First-principles data

Compound	Symmetry	System	Theory	Remark	Distance between the Ta-Ta neighbours that the load stretches most (at 35% tensile strain) [Å]	Distance between the Ta-Ta neighbours that the load stretches most (at 37.5% tensile strain) [Å]	Distance between the Ta-Ta neighbours that the load stretches most (at 40% tensile strain) [Å]	Distance between the Ta-Ta neighbours that the load stretches most (at 42.5% tensile strain) [Å]
tantalum	Im$\bar{3}$m	[111] tensile test under a steady hydrostatic tensile preload of 2 GPa, otherwise free to deform, stress and strain zeroed after preloading	r2SCAN meta-GGA	the structure may change to another form before the highest stress; past the first instability in r2SCAN	3.875	3.946	4.018	4.090